Calculated properties

compound & symmetry & case & functional & valence band maximum below the vacuum level [eV] \\
\hline
vanadium(V) oxide & P2$_{1}$/c & atomically thin sheet, 2L & r2SCAN+D3(BJ) & 9.12 \\